{"formula": "Ba2GeSe5", "sg": "#14", "xc": "r2SCAN+SOC", "spin-splitting energy ΔE (VB) [meV]": 0.00, "linear spin-splitting coefficient for holes [eV Å]": 0.00, "CB spin splitting [meV]": 0.00, "conduction-band spin-splitting coefficient α [eV Å]": 0.00}
{"formula": "C16H14N4O2", "sg": "P-1", "xc": "r2SCAN+SOC", "spin-splitting energy ΔE (VB) [meV]": 0.00, "linear spin-splitting coefficient for holes [eV Å]": 0.00, "CB spin splitting [meV]": 0.00, "conduction-band spin-splitting coefficient α [eV Å]": 0.00}
{"formula": "MgAl2Cl8", "sg": "C2/c", "xc": "r2SCAN+SOC", "spin-splitting energy ΔE (VB) [meV]": 0.00, "linear spin-splitting coefficient for holes [eV Å]": 0.00, "CB spin splitting [meV]": 0.00, "conduction-band spin-splitting coefficient α [eV Å]": 0.00}
{"formula": "C10H9FN2O4", "sg": "#2", "xc": "r2SCAN+SOC", "spin-splitting energy ΔE (VB) [meV]": 0.00, "linear spin-splitting coefficient for holes [eV Å]": 0.00, "CB spin splitting [meV]": 0.00, "conduction-band spin-splitting coefficient α [eV Å]": 0.00}
{"formula": "strontium zinc oxysulfide", "sg": "#29", "xc": "r2SCAN+SOC", "spin-splitting energy ΔE (VB) [meV]": 0.00, "CB spin splitting [meV]": 0.00}
{"formula": "BiHfSbO6", "sg": "#163", "xc": "r2SCAN+SOC", "spin-splitting energy ΔE (VB) [meV]": 0.00, "linear spin-splitting coefficient for holes [eV Å]": 0.00, "CB spin splitting [meV]": 0.00, "conduction-band spin-splitting coefficient α [eV Å]": 0.00}
{"formula": "LaBeThN3", "sg": "#11", "xc": "r2SCAN+SOC", "spin-splitting energy ΔE (VB) [meV]": 0.00, "linear spin-splitting coefficient for holes [eV Å]": 0.00, "CB spin splitting [meV]": 0.00, "conduction-band spin-splitting coefficient α [eV Å]": 0.00}
{"formula": "AuInGeS3", "sg": "#63", "xc": "r2SCAN+SOC", "spin-splitting energy ΔE (VB) [meV]": 0.00, "linear spin-splitting coefficient for holes [eV Å]": 0.00, "CB spin splitting [meV]": 0.00, "conduction-band spin-splitting coefficient α [eV Å]": 0.00}